HISS run on H interstitial in 3:1:2 (In:Al:Zn) amorphous In-Al-Zn oxide (remark: a learned potential made the glass; not checked against measurements) finished: standard deviation over sites of the transition level (+1/-1, counting only the hydride at -1) = 0.24 eV
DD-PBE0 on HSE06 geometries run on α-quartz germanium oxide [P3_121], interstitial hydrogen paired with interstitial hydrogen, charge +1, spin 1/2, about C1 symmetry, nucleus: H with 1 O at 0.98 Å, part of the defect, 2.81 Å from the atom with the most spin (remark: this charge is never the stable one) finished: isotropic ¹H hyperfine coupling a = 25.2 MHz, axial ¹H hyperfine coupling b (A∥ = a + 2b) = 6.23 MHz, net spin on the atom (in its Voronoi cell) = 0.018 electrons
ωB97M-V//ωB97X-D3(BJ) run on gas-phase dissociation W(NtBu)(NMe2)⁺ → W(NtBu) + NMe2⁺ (rearranged) (remark: not checked against measurements; a ground state's spin is unsure; spin-contaminated) finished: dissociation energy at 0 K = 2.97 eV
TASK on r²SCAN geometries run on sodium-doped ZnTe (F-43m) with a dopant concentration of 5.6×10²⁰ atoms/cm³ (3.12% of the zinc replaced), periodic impurity array (q = 0), undoped r2SCAN+rVV10 latt. params., w/o SOC (remark: the same calculation in HSE06 missed its lab check) finished: calculated change in the band gap on doping (between the host-like band edges) = -0.024 eV
PBE0-D3(BJ)//ωB97X-D3(BJ) run on gas-phase ligand exchange Ni(CH2CHCH2)Cp + SiH2I2 → NiCpI + SiH2ICH2CHCH2 (remark: not checked against measurements) finished: reaction enthalpy at 298 K = -28.3 kJ/mol
r²SCAN+rVV10 run on fluorinated monoclinic ZrO2(-111) surface at a F coverage of 18.0 nm⁻², reaction ZrH* + F* + SiH4(g) → ZrH2* + SiH3F(g) at a top Zr atom (originally bonded to 6 F; already out on the surface, 6.4 Å from its lattice site), on a reconstructed surface, cell area 1.33 nm² (remark: not checked against measurements; includes a rearrangement of the surface; the surface has many rebuilt forms, and lower ones may exist; the surface is metastable, as it has a lower form) finished: reaction energy of the ligand's uptake = 0.77 eV
ωB97M-V/SMD//B3LYP-D4 run on the first intermediate in the aqueous cleavage of the Si-O bond of Si(OH)3-OPO(OH)2 (a cluster model of phosphosilicate glass) by H2F3⁻, 3 further explicit waters, etchant at 1 mol/L, associative path; at this point: adduct finished: Si-O Wiberg bond order (bond to the leaving group) = 0.62, intrinsic atomic orbital charge on the central Si = 1.93 e, intrinsic atomic orbital charge on the leaving O = -0.98 e, Si-F Wiberg bond order (new bond) = 0.50
ωB97M-V//ωB97X-D3(BJ) run on protolytic elimination of H2 from IrH(CO)4 + HI to form IrI(CO)4 in the gas phase (remark: this method missed its lab check on transition metals' reaction enthalpies) finished: reaction enthalpy at 298 K = -24.5 kJ/mol, Gibbs energy of reaction at 100 °C and 1 bar = -13.2 kJ/mol, Gibbs energy of reaction at 200 °C and 1 bar = -10.1 kJ/mol, Gibbs energy of reaction at 300 °C and 1 bar = -7.1 kJ/mol, Gibbs energy of reaction at 400 °C and 1 bar = -4.3 kJ/mol
r²SCAN run on polar orthorhombic (Pca21) Hf0.5Zr0.5O2 with Ca on 6.25% of the cation sites and compensating vacancies on 3.12% of the O sites, (001) film at -2% biaxial strain, one quasi-random Hf15Zr15Ca2O62 cell, uniform polarization reversal with the polar and spacer layers swapping roles (remark: the same calculation in r2SCAN+rVV10 missed its lab check; real films switch at far lower fields) finished: intrinsic coercive field from the path's steepest slope (forward) = 8.0 MV/cm, intrinsic coercive field from the path's steepest slope (backward) = 3.1 MV/cm
r²SCAN+rVV10 on r²SCAN geometries run on scandium (Sc) [P6_3/mmc], cleavage along the (01-12) plane, cleaved between atomic layers spaced 1.29 Å apart (remark: not checked against measurements) finished: relaxed work of separation (both faces together, in the 1×1 cell) = 2.87 J/m², rigid work of separation (both faces together, unrelaxed) = 3.03 J/m², peak traction (in rigid separation, estimated at r2SCAN's peak opening) = 12.0 GPa
r²SCAN+rVV10//rev-vdW-DF2 run on conversion of adsorbed HCHO to adsorbed HCO plus adsorbed hydrogen on Ru(0001) covered beforehand by 2.9 TMM per nm², 1.02 nm² cell, tmm: trimethylenemethane (remark: the same calculation in rev-vdW-DF2 missed its lab check on clean surfaces' barriers; any barrier to entering the layer is left out) finished: energy of the transition state relative to the gas-phase reactant = -1.14 eV
PBEsol on HSE06 geometries run on quartz (silicon dioxide) [P3_221], substitutional germanium on the silicon site paired with substitutional gallium on the silicon site, charge 0, spin 1/2, about C1 symmetry, nucleus: Ge with 4 O at 1.71 to 1.81 Å, part of the defect, 1.81 Å from the atom with the most spin (remark: HSE06, which gave the structure, may spread the hole too far; the isotropic part lacks core polarization) finished: isotropic ⁷³Ge hyperfine coupling a = 14.0 MHz, axial ⁷³Ge hyperfine coupling b (A∥ = a + 2b) = 0.27 MHz
r²SCAN + transition-state theory run on H_i in low-density a-InGaZnO4 (ρ = 5.24 g/cm³), 168-atom supercell, sample 1 (remark: a learned potential made the glass; not checked against measurements) finished: ratio of the proton's diffusivity to the deuteron's (at 100 °C) = 4.1, ratio of the proton's diffusivity to the deuteron's (at 200 °C) = 2.8, ratio of the proton's diffusivity to the deuteron's (at 300 °C) = 2.2, ratio of the proton's diffusivity to the deuteron's (at 400 °C) = 1.9
HSE run on cubic yttrium(III) oxide [Ia-3], substitutional zirconium on the yttrium site paired with substitutional silicon on the yttrium site, charge +1, spin 1/2, on the Y site with 6 O at a mean 2.28 Å and the Y site with 6 O at a mean 2.28 Å, about C1 symmetry, nucleus: O with 4 Y at 2.24 to 2.31 Å, 4.25 Å from the atom with the most spin (remark: this charge is never the stable one) finished: net p spin on the atom (in its PAW sphere) = 0.009 electrons
r²SCAN+rVV10 run on short-circuited MoN(0001)/Zn0.67Mg0.33O(0001)/MoN(0001) capacitor with a wurtzite film and Mo-terminated electrodes, 8 cation monolayers, ordered supercell with zigzag chains of the less abundant cation, NiAs-type MoN strained to match the film in-plane, single-domain (remark: not checked against measurements) finished: lower principal strain of the electrode to fit the film (positive if tensile) = -1.7 %, higher principal strain of the electrode to fit the film (positive if tensile) = -1.7 %
DD-PBE0 on HSE06 geometries run on polar orthorhombic hafnium dioxide [Pca2_1], substitutional yttrium on the hafnium site paired with substitutional fluorine on the oxygen site, charge -1, spin 1/2, on the O site with 3 Hf at a mean 2.10 Å, about C1 symmetry, nucleus: Y with 7 O at 2.14 to 2.91 Å and 1 F at 2.36 Å, part of the defect, 3.88 Å from the atom with the most spin (remark: this charge is never the stable one; the electron may be partly the host's own) finished: net spin on the atom (in its Voronoi cell) = 0.002 electrons
r²SCAN+rVV10 + harmonic transition-state theory on rescaled r²SCAN geometries and vibrations run on cobalt disilicide (CoSi2) [Fm-3m], interstitial argon diffusion, stable configuration: substitutional Ar on the Co sublattice plus the ejected Co atom (remark: not checked against measurements; the small cell strains the saddle, raising its energy; one saddle of the network is mostly a move of host atoms, with an assumed prefactor; an unconverged hop may be higher; a lower path may have been missed) finished: log10 of the diffusivity in m²/s (100 °C) = -48.3, log10 of the diffusivity in m²/s (400 °C) = -29.6, log10 of the diffusivity in m²/s (800 °C) = -21.0, activation energy of diffusion (Arrhenius slope at 400 °C) = 3.10 eV, log10 of the diffusion prefactor D0 in m²/s (400 °C) = -6.4
GGA-PBEsol run on tetragonal (P42/nmc) HfO2 with Al on 6.25% of the cation sites, Gd on 6.25% of the cation sites and compensating vacancies on 3.12% of the O sites, stress-free, one quasi-random Hf28Al2Gd2O62 cell (remark: not checked against measurements; the tetragonal cell is distorted, and is tetragonal only on average; 4f levels left out) finished: calculated band gap (counting any defect levels) = 4.22 eV
r²SCAN-D4/SMD//B3LYP-D4 run on the aqueous cleavage of the Ge-O bond of Ge(GeH3)(OH)2-OGeH3 (a cluster model of germanium's native oxide) by HF2⁻, 3 further explicit waters, etchant at 1 mol/L, associative path (remark: this method missed its lab check) finished: Gibbs energy of the reactant complex relative to the separated reactants (25 °C) = 6.2 kJ/mol, Gibbs energy of the first transition state relative to the separated reactants (Ge-F forms, 25 °C) = 34.2 kJ/mol, Gibbs energy of the intermediate relative to the separated reactants (adduct, 25 °C) = 24.6 kJ/mol, Gibbs energy of the second transition state relative to the separated reactants (Ge-O breaks and H transfer, 25 °C) = 33.9 kJ/mol, Gibbs energy of the product complex relative to the separated reactants (25 °C) = 17.5 kJ/mol
RPBE//rev-vdW-DF2 run on N atom on the mixed Al/Co-terminated CoAl(110) surface bearing 5.5 Al(CH3)/nm², surface cell area 0.91 nm² (remark: the same calculation in rev-vdW-DF2 missed its lab check on clean surfaces) finished: formation energy (against NH3(g) and H2(g)) = 0.95 eV, change in adsorption energy from the clean surface (positive if weaker) = 0.34 eV
r²SCAN ΔSCF on r²SCAN+rVV10 geometries run on bare Pt(111), C atom (bonded to 3 H and C; one of 2 alike) of intact adsorbed iPrOH, coverage 0.94 per nm² (remark: not checked against measurements) finished: core-level C 1s binding-energy shift (relative to C bonded to 3 H and C in gaseous iPrOH, a mean over 2 such atoms, after adding the adsorbate-free surface's work function) = -0.79 eV, initial-state part of the C 1s shift (relative to C bonded to 3 H and C in gaseous iPrOH, a mean over 2 such atoms, after adding the adsorbate-free surface's work function) = 1.23 eV, final-state (screening) part of the C 1s shift (relative to C bonded to 3 H and C in gaseous iPrOH, a mean over 2 such atoms, after adding the adsorbate-free surface's work function) = -2.02 eV
rev-vdW-DF2 run on Langmuir–Hinshelwood step Si3H8* + Cl* → SiH3SiH2SiH2* + HCl* on Cl-precovered (8.7 Cl per nm²), Si-terminated NiSi2(111), surface cell area 1.15 nm² (remark: this method missed its lab check on clean surfaces' barriers; the barrier may be too high, as the path starts above the reactants' lowest state; the surface itself rearranges; the layer rearranges into a higher form than its reference, and a lower one may exist; only an estimate, as no saddle converged) finished: energy of the transition state less that on the clean surface, both relative to the gas = 2.42 eV
binary-encounter-Bethe (BEB) theory on Hartree-Fock orbitals with an ωB97M-V threshold run on gaseous CrI3, name: chromium triiodide (remark: not checked against measurements; its ionization threshold is unsure) finished: electron-impact ionization rate coefficient (Maxwellian electrons, kT = 2 eV) = 7.8e-16 m³/s, electron-impact ionization rate coefficient (Maxwellian electrons, kT = 3 eV) = 6e-15 m³/s
PBE0-D3(BJ)/SMD//B3LYP-D4 run on aqueous-phase rupture of the Si–O linkage by the HF2⁻ ion in a silylated oxide or low-permittivity film modeled as the cluster Si(CH2CH2CF3)(CH3)2-OSiH3, associative pathway, 3 additional explicit waters, etchant concentration 1 mol/L (remark: this method missed its lab check) finished: Gibbs energy barrier at 25 °C (largest rise from the reactants or any minimum reached first) = 93.3 kJ/mol, log10 of the Eyring rate per bond in s⁻¹ (25 °C, 1 mol/L of etchant) = -3.6